ωB97X-D3(BJ) gives the gas-phase reaction HfCpCl3 + Si(NH2)(OSiH3)3 → Hf(NHSi(OSiH3)3)CpCl2 + HCl (second reactant: a molecular model of an amino group on oxide; surface modeled: silicon oxynitride) a distance between the Hf and Cl atoms of the reacting bond in the first reactant of 2.35 Å, a first-reactant Mayer bond order for the Hf–Cl bond that undergoes reaction of 1.10, a Hirshfeld partial charge on the Hf atom of the first reactant of 0.56 e, an internuclear distance of the reacting H–N bond in the second reactant of 1.01 Å and a Mayer bond index for the H-N bond that reacts in the second reactant of 0.93.